Within PET-OMat-S+D3(BJ) (machine-learned potential), rhombohedral Cd<sub>4</sub>HgS<sub>5</sub> (R3m) is found to have a bulk modulus B of 58 GPa.

Within PET-OMat-S (machine-learned potential), Cd2Al3CrS8 (R-3m) is found to have a bulk modulus B of 81 GPa.